{"formula": "hexagonal Ru", "sg": "P63/mmc, #194", "case": "free-standing (11-20) slab, 0.68 nm thick,, 5 atomic layers, with 5 O atoms/nm² adsorbed in an ordered layer on the top face", "xc": "PBEsol on rescaled r2SCAN geometries", "remark": "not checked against measurements", "adsorption energy per O atom (against ½ O2, negative if bound, without zero-point energy) [eV]": -2.73}